{"compound": "ordered Zr0.5Hf0.5Cu", "space_group": "Pmma, orthorhombic", "method": "PBEsol", "remark": "doubtful: the k-mesh, or the interpolation on it, may be too coarse", "DOS at the Fermi level [states/eV per atom]": 0.957}
{"compound": "zeta′-Ag2Ga", "system": "P = 1.5 GPa", "method": "LDA", "remark": "doubtful", "DOS at the Fermi level [states/eV per atom]": 0.333}